TASK on r2SCAN+rVV10 geometries predicts that a shorted capacitor of polar (Pca21) Hf0.5Zr0.5O2 (001) between Ti-ended TiN(111) electrodes (8 cation planes thick, ordered alloy, rock-salt TiN strained to fit the film, abrupt single-domain model, polarization counted from cubic fluorite, with Nb in place of the metal of the electrode's first plane at its top interface, polarized toward the top interface) (remark: the same calculation in HSE06 missed its lab check) has an electron Schottky barrier height with polarization pointing away from the interface of 1.27 eV, an electron barrier height for polarization directed toward the interface of 2.16 eV, a hole Schottky barrier height with polarization pointing away from the interface of 4.08 eV and a hole Schottky barrier height with polarization pointing toward the interface of 3.19 eV.